Q: What does r²SCAN on r²SCAN+rVV10 geometries give for a free film of rock salt (Fm-3m) AlN (bare, from bulk and surface energies alone) (remark: the same calculation in r2SCAN+rVV10 missed its lab check; rough under about 2 nm)?
A: The thickness below which it is more stable than the wurtzite (P63mc) phase (at that phase's density) is 0.71 nm.